Crystal  Symmetry  System  Theory  Remark  Result  lab value
Ti3N  R-3c, rhombohedral  -  DFT-r2SCAN  -  net magnetization 0.00 Bohr magnetons per atom  -
Ga4ZnCo2Ge  P2, monoclinic  -  DFT-HSE06  -  calculated bandgap energy 0.00 eV  -
τ-MnAl  P4/mmm  -  DFT-r2SCAN  -  heat of formation -0.32 eV/atom  MnAl (phase not stated): formation enthalpy -43.4 kJ/mol, or -0.225 eV/atom
Tc2TaHf  Fm-3m, cubic  (3 3 1) surface  DFT-r2SCAN  -  electron work function 4.08 eV  -
Mo4FeBa5O20  I41/a, tetragonal  -  r2SCAN+U  the magnetic order is undecided  net magnetization 0.00 Bohr magnetons per atom  -
Hf3CaN4  Pmmm, orthorhombic  -  r2SCAN+rVV10  -  heat of formation -1.93 eV/atom  -
Ti16Li8B40H2Cl  R-3m, rhombohedral  -  DFT-r2SCAN  -  mean atomic volume 9.1 A^3/atom  -
Sn3B2S6  R-3m, rhombohedral  -  DFT-PBEsol  -  net magnetization 0.00 Bohr magnetons per atom  -